{"formula": "Si(111), with one CH3 on each top Si atom", "case": "O atom (in HO2Ru; bonded to Ru, and to 2 Si of the surface) of reacted RuO4 (split into HORu (with H from the slab, on C) and 3 × O (on Si)), coverage 0.87 per nm²", "xc": "HSE06 ΔSCF on r²SCAN+rVV10 geometries", "remark": "not checked against measurements; other products may be lower", "core-level O 1s binding-energy shift (relative to O bonded to Ru in gaseous RuO4) [eV]": -3.58}
{"formula": "wurtzite CdS (P6₃mc) containing 1.2×10²¹ cm⁻³ of Ga on the Cd site (6.25% substitution)", "case": "periodic impurities in the neutral charge state, lattice vectors from r2SCAN+rVV10 before doping", "xc": "DFT (r2SCAN)", "remark": "not checked against measurements", "change from spin-orbit coupling in the Fermi level's depth in the band (undoped host with as many electrons in rigid bands) [eV]": -0.002}
{"formula": "(11-20)-cut slab of B4 (wurtzite, P63mc) ZnO with 10 cationic layers and vacuum on both sides", "case": "1 O replaced by 2 Cl apiece on each surface per 29 Å² cell", "xc": "r²SCAN+rVV10", "remark": "not checked against measurements", "surface stress along the cell's 5.20 Å edge (positive if tensile) [N/m]": -2.36, "surface stress perpendicular to the cell's 5.20 Å edge (positive if tensile) [N/m]": -1.33, "magnitude of the shear surface stress along the cell's 5.20 Å edge [N/m]": 0.01}
{"formula": "4H-SiC", "sg": "P63mc", "case": "Nb on Si's site, in its lowest form at each charge", "xc": "hybrid DFT (HSE06)", "remark": "not checked against measurements", "lowest principal value of the elastic dipole (positive if it expands the crystal) (charge +1, Fermi level at the valence band top) [eV]": 3.5, "middle principal value of the elastic dipole (positive if it expands the crystal) (charge +1, Fermi level at the valence band top) [eV]": 13.4, "highest principal value of the elastic dipole (positive if it expands the crystal) (charge +1, Fermi level at the valence band top) [eV]": 13.4}
{"formula": "bare Al(111)", "case": "ordered monolayer of the phosphonic acid C10H6F17O3P (R-PO(OH)2 → RPO3H* + ½ H2, R = 1H,1H,2H,2H-perfluorodecyl), 3.63 molecules per nm², 1 per cell", "xc": "r²SCAN+rVV10 on rev-vdW-DF2 geometries", "remark": "not checked against measurements", "work function of the uncoated surface [eV]": 4.17}
{"formula": "reaction MoHCp(CO)3* → MoH(CO)3* + (Cp)* on Mo(110) precovered with 1.7 (Cp) per nm²", "case": "supercell area of 1.75 nm²", "xc": "harmonic transition-state theory on RPBE//rev-vdW-DF2", "remark": "an adsorbed state may be short-lived; it may split as it lands; only an estimate, as no saddle converged; may be too fast, as any rise to the separated fragments isn't counted", "log10 of the forward rate constant in s⁻¹ (200 °C)": -23.5, "log10 of the forward rate constant in s⁻¹ (300 °C)": -17.3, "log10 of the forward rate constant in s⁻¹ (400 °C)": -12.9}
{"formula": "2H-aluminum nitride", "case": "vacancy–Si defect pair (VN–SiAl), charge +1, spin 1/2, about Cs symmetry, nucleus: N with 1 Si at 1.79 Å and 3 Al at 1.92 to 1.95 Å, 1.79 Å from the atom with the most spin, mean of 2 alike", "xc": "hybrid DFT (HSE06)", "net p spin on the atom (in its PAW sphere) [electrons]": 0.025}
{"formula": "O2(ads) on Rh(100)", "xc": "detailed balance with unit sticking on r²SCAN+rVV10//rev-vdW-DF2", "remark": "the same calculation in rev-vdW-DF2 missed its lab check on binding energies", "log10 of the desorption rate constant in s⁻¹ (200 °C)": -3.3, "log10 of the desorption rate constant in s⁻¹ (300 °C)": 0.1, "log10 of the desorption rate constant in s⁻¹ (400 °C)": 2.4}
{"formula": "atomic silicon at the coherent boundary between (111)-oriented Cu and two-layer h-BN", "case": "one solute atom per 0.66 nm², with BN strained 0.7% and 0.7% to fit a 1:1 surface-cell match at 0° rotation", "xc": "RPBE+D4", "remark": "the same calculation in r2SCAN missed its lab check; an idealized interface, with no sites tried inside the BN", "Rice-Wang change in the work of separation per solute atom (negative if embrittling) (solute on the Cu fracture surface) [eV]": -0.08}
{"formula": "copper", "sg": "Fm-3m", "case": "Ir_Cu-H_i pair, 108-site supercell, pair separation 1.74 Å, 4 common host neighbors, H coordinated by 5 Cu", "xc": "PBEsol on rescaled r²SCAN geometries", "remark": "not checked against measurements", "binding energy (positive if they attract) [eV]": 0.133}
{"formula": "non-crystalline Al2O3 with OH, rearranged, then with added HCl at an areal density of 3.6 nm⁻²", "case": "recoil ejection of AlCl(OH2) from the surface, whole AlCl(OH2) group kicked along the outward surface normal, 3 Al–O bonds to the surface, group's Al atom 1.47 Å below the topmost atom, 1.11 nm² cell, 0 K", "xc": "DFT (r2SCAN)", "remark": "not checked against measurements; a learned potential made the glass", "frozen-atom removal energy (to take neutral AlCl(OH2) far away with every atom frozen) [eV]": 12.11}
{"formula": "non-crystalline In-Zn oxide of metal composition In:Zn = 1:1", "case": "Zn atom (bonded to 5 O at 1.94 to 2.23 Å), pristine, quenched model 6", "xc": "HSE06 on r²SCAN geometries", "remark": "such values missed their lab check; a learned potential made the glass", "quadrupole coupling C_Q of ⁶⁷Zn [MHz]": -18.2}